Computed values

Formula	Space group	System	Theory	Remark	Result
gas-phase dissociative ionization e⁻ + SeMe(NiPr2) → SeMe + NiPr2⁺ (rearranged) + 2 e⁻	-	-	B2GP-PLYP-D3(BJ)//ωB97X-D3(BJ)	not checked against measurements	E<sub>th</sub> (thermochemical, 0 K) 6.55 eV
α-Al2O3	R-3c	La on Al's site next to interstitial Cu, charge +3, spin 1, about C1 symmetry, nucleus: O with 1 Cu at 1.92 Å and 4 Al at 1.93 to 2.14 Å, 1.92 Å from the atom with the most spin	HSE06	the sign means little, as η is near 1	electric quadrupole interaction constant eQV_zz/h of O-17 -3.36 MHz; quadrupole asymmetry parameter 0.95
cubic aluminum antimonide	F-43m, #216	point defect Re<sub>Al</sub>, Δμ<sub>i</sub> = 0 for all elements, relative to the elemental phases	r²SCAN+rVV10 with HSE06 band edges	not checked against measurements	formation energy ΔE<sub>f</sub> with the Fermi level at the center of the bandgap 3.96 eV; most stable charge state with the Fermi level at midgap 0.00 e
cubic boron arsenide	F-43m, #216	(111)[11-2] shear superimposed on a constant hydrostatic tensile stress of 2 GPa, other stress components relaxed, stress and strain relative to the hydrostatic state	r²SCAN	-	d<sub>min</sub>(B–As) at peak stress (neighbor pairs of the unstrained lattice) 2.04 Å; max. B-As interatomic distance at max. stress (zero-strain neighbor list) 2.24 Å
Ir(111)-(2×2)-O (fcc hollow, 1/4 ML)	-	band of the O-H stretch of weakly hydrogen-bonded OH bonded to two Ir (one mode per cell) at the reacting site after the step RuCp2 → C10H9Ru* + H* (RuCp2 dissociates at a C-H bond of a ring), 1.0 nm² surface cell	r²SCAN+rVV10	such values missed their lab check in r2SCAN+rVV10; the product may have lower forms	wave number (harmonic) 3237 cm⁻¹; harmonic vibrational frequency upon H-to-D isotopic substitution 2358 cm⁻¹
gaseous Fe(CO)3(thf)	-	name: tricarbonyl(tetrahydrofuran)iron	binary-encounter-Bethe (BEB) theory on Hartree-Fock orbitals with an ωB97M-V threshold	not checked against measurements	peak electron-impact TICS 21.3 Å²; electron energy at which the ionization cross section peaks 92 eV
wurtzite gallium nitride	-	V<sub>N</sub>–Sc<sub>Ga</sub> center, most stable geometry for each charge state	r²SCAN	not checked against measurements	relaxation volume of the defect with charge 0 2.3 Å³; strain derivative of the formation energy in charge state 0 under tensile biaxial strain in the (001) plane -80 meV/%; dE_f/dε for uniaxial stress ∥ [100] (ε > 0 in tension, q = 0, min. over orientations) -50 meV/%; strain derivative of the defect formation energy for uniaxial stress along [100] (tensile strain positive), charge state 0, maximum over defect orientations -14 meV/%
a (111) superlattice of perovskite BaTiO3 and BaZrO3	-	2 and 2 cation planes in turn, stress-free, space group R-3m, pseudocubic axes a ≤ b ≤ c, single domain at 0 K and fixed strain	LDA	the same calculation in r2SCAN+rVV10 missed its lab check; functionals disagree on whether it's polar	lowest principal static dielectric constant 125; intermediate principal component of the diagonalized static dielectric tensor 520; static relative permittivity ε<sub>r</sub> (maximum principal value) 520
amorphous Ga<sub>2</sub>O<sub>3</sub>	-	O atom (bonded to 3 Ga at 1.82 to 1.96 Å), non-defective cell, melt-quench realization 8	r²SCAN with semicore states	such values missed their lab check; a learned potential made the glass	NQCC C_Q for ¹⁷O 4.89 MHz
antiparallel bilayer CdBr<sub>2</sub> with AbC AcB stacking	-	stacking order: bottom → top, anions: uppercase	rev-vdW-DF2 with spin-orbit coupling	not checked against measurements	absolute Γ-point VBM position (referenced to the vacuum above) -7.148 eV; layer-projected weight of the valence band maximum (VBM) on layer 1 from the bottom 53 %; layer-projected weight of the valence band maximum (VBM) on layer 2 from the bottom 47 %; E<sub>CBM</sub>(Γ) − E<sub>vac</sub> (top side) -4.398 eV; layer 1 character of the conduction-band minimum (bottom layer = 1) 50 %; layer 2 character of the conduction-band minimum (bottom layer = 1) 50 %
a-InZnO (In:Zn = 1:1)	-	Zn atom (neighbours O at 1.86, 1.87 and 1.95 Å; nearest metal Zn at 2.56 Å; 2.09 Å from the defect) at an O vacancy (charge +2; the missing O was bonded to 1 In and 2 Zn; nearest metals Zn at 2.1 Å, Zn at 2.1 Å, In at 2.5 Å, In at 3.4 Å and Zn at 3.5 Å)	r²SCAN	not checked against measurements; a learned potential made the glass; without the cell's charged background, about 0.2 eV higher per unit of positive charge; with the core hole its sign may differ	initial-state ΔBE(Zn 1s) vs. the Zn mean in the defect-free film 1.21 eV; initial-state Zn 1s core-level binding energy shift relative to the same atom in the defect-free structure 1.45 eV
a-GaZnO (Ga:Zn = 1:1)	-	Zn atom (bonded to 3 O; to 4 O without the defect; 1.61 Å from the defect) at an O vacancy (charge 0; the missing O was bonded to 1 Ga and 3 Zn; nearest metals Zn at 1.6 Å, Ga at 1.6 Å, Zn at 1.8 Å, Ga at 3.0 Å and Zn at 3.0 Å)	HSE06 on r²SCAN geometries	such values missed their lab check; a learned potential made the glass	zinc-67 quadrupolar coupling C_Q -15.0 MHz
gas-phase formation of GaFI<sub>2</sub> and HF from GaF<sub>2</sub>I and HI by protonolysis	-	-	PW6B95-D3(BJ)//ωB97X-D3(BJ)	the same calculation in ωB97M-V missed its lab check on activation energies	activation enthalpy at 298 K relative to the separated reactants on the singlet surface -18.4 kJ mol⁻¹
hexagonal 2H-WS<sub>2</sub> (P63/mmc) with S sites 1% occupied by Te (3.7×10²⁰ dopants/cm³)	-	layered bulk, neutral dopants in a periodic supercell, undoped r2SCAN+rVV10 lattice parameters, without SOC	r²SCAN on r²SCAN+rVV10 geometries	the same calculation in HSE06 missed its lab check	theoretical change in the gap between the host-like VBM and CBM on doping -0.018 eV
amorphous In2O3	-	O atom (bonded to 3 In; to 4 In without the defect; 2.71 Å from the defect) at interstitial H (charge -1; as a hydroxyl; nearest metals In at 2.6 Å, In at 2.7 Å, In at 2.7 Å, In at 2.8 Å and In at 2.9 Å)	HSE06 on r²SCAN geometries	such values missed their lab check; a learned potential made the glass; it may ionize in a larger cell; metals trap two of the electrons, and in HSE06 such forms are almost never as stable as charge +1; includes a lasting rearrangement of the glass	NQCC C_Q for ¹⁷O 4.89 MHz
V_O–H complex near the SiO<sub>2</sub>/polar GaN interface	-	2.5 Å into amorphous SiO<sub>2</sub> from interface 1 (Ga face, (0001), of GaN)	r²SCAN	one site in one model; the passivant doesn't stay bonded at the defect; not checked against measurements	binding energy with respect to atomic H (positive = exothermic binding), q = +1 → +1 3.99 eV; H binding energy E<sub>b</sub> (free-atom reference, positive if bound, E<sub>F</sub> at GaN midgap) 3.16 eV; H binding energy relative to the gas-phase atom (positive when bound, electron chemical potential at the GaN CBM) 2.70 eV
amorphous SiO_x (x = 1.5) in a supercell of composition Si<sub>44</sub>O<sub>66</sub>	-	reaction Si-O + H2 → Si-H + H-O of one molecule with one Si-O bond, arithmetic mean across 3 typical bonds	rev-vdW-DF2 on r²SCAN+rVV10 geometries	the same calculation in r2SCAN+rVV10 missed its lab check on reaction energies; the glass is a bond-switching model; at some sites the attacked bond doesn't fully break	reaction energy relative to the gas-phase molecule and the pristine glass (negative = exothermic) 1.61 eV
amorphous mixed oxide of indium, gallium and zinc in the atomic proportions 1:3:2	-	O atom (bonded to 1 In, 1 Ga and 1 Zn; 2.97 Å from the defect) at an O vacancy holding one H (charge -1; as H on metal; the missing O was bonded to 2 In, 1 Ga and 1 Zn; nearest metals Ga at 2.1 Å, In at 2.2 Å, Zn at 2.2 Å, In at 2.4 Å and Zn at 3.2 Å)	r²SCAN	such values missed their lab check; a learned potential made the glass; it may ionize in a larger cell; metals trap two of the electrons, and in HSE06 such forms are almost never as stable as charge +1	NQCC C_Q for ¹⁷O 4.53 MHz; η (EFG) 0.51
AlF<sub>3</sub> adsorbed on the Al-terminated NiAl(100) surface	-	-	optB88-vdW//rev-vdW-DF2	the same calculation in rev-vdW-DF2 missed its lab check	adsorption energy ΔE<sub>ads</sub> (exothermic negative) -2.79 eV; formation energy referenced to solid Al and gas-phase HF and H<sub>2</sub> -6.86 eV
4H-silicon carbide	P6<sub>3</sub>mc, #186	point defect Cd<sub>Si</sub>, 4H polytype, charge 0, spin 1, on the hexagonal site of Si, about Cs symmetry, nucleus: C with 4 Si at 1.88 to 1.89 Å, 2.89 Å from the atom with the most spin	PBEsol on HSE06 geometries	-	isotropic ¹³C hyperfine coupling constant 4.93 MHz; anisotropic ¹³C HFC A<sub>aniso</sub> (A∥ = A<sub>iso</sub> + 2A_aniso) 2.61 MHz; ∫(ρ↑ − ρ↓) dV over the atom's Voronoi cell 0.048 electrons
a-GaZnO (Ga:Zn = 1:5)	-	O atom (bonded to 1 Ga and 3 Zn; to 1 Ga and 2 Zn without the defect; 2.89 Å from the defect) at an O vacancy holding one H (charge +1; as H on metal; the missing O was bonded to 4 Zn; nearest metals Zn at 1.6 Å, Zn at 2.0 Å, Zn at 2.1 Å, Zn at 2.9 Å and Zn at 3.5 Å)	LAK on r²SCAN geometries	such values missed their lab check; a learned potential made the glass	NQCC C_Q for ¹⁷O 3.58 MHz
reaction Ru(chd)* → Ru(cyclo[CH2CHCHCHCHCH])* + H* on Al/Ru-terminated RuAl(110)	-	chd: 1,3-cyclohexadiene	RPBE//rev-vdW-DF2	this method puts whole depositions too far uphill; an adsorbate's ring lies on the surface, and has nearly left its metal	reaction energy E<sub>rxn</sub>, non-interacting separate adsorbates -0.02 eV
cubic platinum dialuminide	Fm-3m, #225	point defect O<sub>i</sub>, non-ground-state low-energy site, O with CN 3 (Al), host Pt off-site, d = 1.15 Å from nearest ideal Pt site	r²SCAN	not checked against measurements; the lowest interstitial has a host atom off its site, which may take a high barrier to reach	energy relative to r2SCAN's most stable site (O next to 3 Al, host Pt displaced off the lattice sites), without zero-point energy 0.01 eV
monoclinic hafnium oxide	-	Nb<sub>Hf</sub>–In<sub>Hf</sub> center, most stable geometry for each charge state	r²SCAN	the supercell may bias an open shell's anisotropy; not checked against measurements	linear strain dependence of the formation energy under in-plane biaxial tension on (001), defect charge -1, Fermi level pinned at the valence band edge -38 meV/%; strain derivative of the defect formation energy under uniaxial tension along [100], charge state -1, Fermi level at the VBM -49 meV/%
a-InGaO (In:Ga = 2:1)	-	O atom (bonded to 3 In and 1 Ga; to 2 In and 1 Ga without the defect; 2.97 Å from the defect) at interstitial H (charge -1; as H on metal; nearest metals In at 1.9 Å, In at 1.9 Å, Ga at 2.6 Å, In at 3.2 Å and Ga at 3.3 Å)	HSE06 on r²SCAN geometries	such values missed their lab check; a learned potential made the glass; usually not the lowest form at this charge; includes a lasting rearrangement of the glass	NQCC C_Q for ¹⁷O -2.28 MHz
amorphous mixed oxide of indium, gallium and zinc in the atomic proportions 2:1:3	-	O atom (bonded to 1 In, 1 Ga and 1 Zn; 2.92 Å from the defect) at an O vacancy holding one H (charge -1; as H on metal; the missing O was bonded to 2 In and 1 Ga; nearest metals Ga at 2.0 Å, In at 2.4 Å, In at 2.4 Å, Zn at 3.1 Å and Ga at 3.1 Å)	LAK on r²SCAN geometries	such values missed their lab check; a learned potential made the glass; it may ionize in a larger cell; metals trap two of the electrons, and in HSE06 such forms are almost never as stable as charge +1; includes a lasting rearrangement of the glass	NQCC C_Q for ¹⁷O 5.28 MHz
amorphous In-Zn oxide (In:Zn = 1:3)	-	O atom (bonded to 3 In and 1 Zn; 3.77 Å from the defect) at an O vacancy (charge +2; the missing O was bonded to 2 In and 2 Zn; nearest metals In at 2.4 Å, In at 2.5 Å, Zn at 2.5 Å, Zn at 2.9 Å and Zn at 2.9 Å)	LAK on r²SCAN geometries	such values missed their lab check; a learned potential made the glass	NQCC C_Q for ¹⁷O 3.13 MHz
cubic ordered ZnSe<sub>0.25</sub>S<sub>0.75</sub>	P-43m, #215	point defect Ga<sub>Zn</sub>, ordered alloy, chemical potentials referenced to the elemental phases	rev-vdW-DF2 with HSE06 band edges	not checked against measurements	formation energy ΔE<sub>f</sub> with the Fermi level at the center of the bandgap 0.40 eV; most stable charge state with the Fermi level at midgap 1 e
hexagonal rhenium	P6<sub>3</sub>/mmc, #194	free-standing 0.72 nm thick (10-10) film, 6-atomic-layer slab, Re-terminated on both sides with an unrelaxed first interlayer spacing of 0.80 Å	PBEsol on rescaled r²SCAN geometries	not checked against measurements	per-atom excess energy E<sub>exc</sub> vs. bulk (0 K) 0.843 eV atom⁻¹; excess energy per unit nominal surface area at 0 K 3.31 J/m2
CCHCHCHC on Ru/Si-terminated CsCl-type RuSi(110) precovered with 14.4 Si atoms per square nanometre	-	supercell area of 0.97 nm²	optB88-vdW//rev-vdW-DF2	the same calculation in rev-vdW-DF2 missed its lab check on clean surfaces; the surface itself rearranges	energy of formation from CH<sub>4</sub>(g) and H<sub>2</sub>(g) 5.34 eV; change in E<sub>ads</sub> with respect to the pristine surface (positive = less strongly bound) -1.18 eV
a-InZnO (In:Zn = 1:2)	-	O atom (bonded to 1 In and 3 Zn; 2.90 Å from the defect) at interstitial H (charge +1; as a hydroxyl; nearest metals Zn at 2.5 Å, Zn at 2.6 Å, Zn at 2.6 Å, Zn at 2.7 Å and Zn at 2.9 Å)	HSE06 on r²SCAN geometries	such values missed their lab check; a learned potential made the glass	NQCC C_Q for ¹⁷O -2.33 MHz
amorphous mixed oxide of indium, gallium and zinc in the atomic proportions 5:1:6	-	H atom (neighbours Zn at 1.65 Å (which has 3 O), In at 1.88 Å (5 O); nearest O at 2.44 and 2.66 Å) at an O vacancy with one H 2.7 Å away (charge 0; as H on metal; the missing O was bonded to 1 In and 3 Zn; the metals nearest to the vacant site are Zn at 1.9 Å, Zn at 2.0 Å, In at 2.2 Å, Zn at 2.2 Å and Zn at 3.1 Å)	r²SCAN	not checked against measurements; a learned potential made the glass; it may ionize in a larger cell; this form is never the stable one in HSE06	¹H isotropic hyperfine parameter a 29.3 MHz; ¹H A-tensor principal value (smallest by absolute value) 27.5 MHz; middle eigenvalue of the ¹H hyperfine matrix (ordered by magnitude) 28.0 MHz; ¹H HFCC (largest-magnitude principal component) 32.2 MHz